Crystal  Symmetry  Method  Remark  Hole mass (harmonic mean over directions) [m_e]
monoclinic Mg2CdCaSe4 (magnesium cadmium calcium selenide)  Cm  PBEsol  doubtful  1.507